DFT results

1. adsorbate-free Pt (111) facet, O atom (bonded to Ru, and to Pt of the surface; one of 3 alike) of intact adsorbed RuO4, coverage 0.94 per nm²: r2SCAN on r2SCAN+rVV10 geometries Bader charge on O in the ground state -0.70 e, net Bader charge of the core-ionized oxygen atom, core-hole charge included -0.56 e, ΔN_Bader of the adsorbate (core-hole state minus ground state, overestimates charge transfer) 0.88
2. monoclinic HfO₂ in #14, W_{Hf}-Zr_{Hf} associate, charge 0, spin 1, about C1 symmetry, nucleus: Hf with 7 O at 2.04 to 2.25 Å, 3.42 Å from the atom with the most spin: DD-PBE0 on HSE06 geometries (remark: hardly checked against measurements for such a metal; the isotropic part lacks core polarization) isotropic hyperfine coupling constant of ¹⁷⁷Hf 8.60 MHz, ¹⁷⁷Hf anisotropic hyperfine parameter b (A∥ = a + 2b) 0.28 MHz
3. bixbyite Y₂O₃, Al_{Y}-Ge_{Y} associate, charge 0, spin 1/2, on the Y site with 6 O at a mean 2.28 Å and the Y site with 6 O at a mean 2.28 Å, about C1 symmetry, nucleus: Y with 6 O at 2.25 to 2.37 Å, 3.79 Å from the atom with the most spin: DFT-HSE06 (remark: this charge is never the stable one; the isotropic part lacks core polarization) isotropic HFCC of ⁸⁹Y -7.04 MHz, anisotropic ⁸⁹Y hyperfine parameter b (A∥ = a + 2b) -0.78 MHz
4. wurtzite GaN, Al_{Ga}-Mn_{Ga} associate, charge +1, spin 3/2, about C1 symmetry, nucleus: Ga with 4 N at 1.93 to 2.00 Å, 3.21 Å from the atom with the most spin: DD-PBE0 on HSE06 geometries C_Q(⁶⁹Ga) 16.4 MHz, net spin within the atom's Voronoi cell 0.010 electrons